1. 2H-WSSe, ultrathin sheet, thickness 1 layer: HSE06@PBE (remark: doubtful) ionization potential (IP) 5.23 eV